Simulation summary

(11-1) monoclinic Sn2Cd2As3P surface (C2) / r²SCAN / surface formation energy: 0.59 J/m²
orthorhombic AlFe14Mn (Cmmm) / r²SCAN / theoretical band gap: 0.00 eV
rhombohedral PdFe2MgO6 (R3) / r2SCAN+U / theoretical smallest direct gap: 1.63 eV
tetragonal NbHfC2 (P4/mmm) / r²SCAN / shear modulus of elasticity: 209 GPa / elastic modulus: 501 GPa